{"compound": "ordered Ba0.5Sr0.5I2", "space_group": "R-3m", "method": "SevenNet-l3i5 (machine-learned potential)", "formation energy [eV per atom]": -1.87}
{"compound": "ZrNbV2N4", "space_group": "Pmm2", "method": "SCAN", "density of states within about 0.2 eV of the Fermi level [states/eV per atom]": 0.467}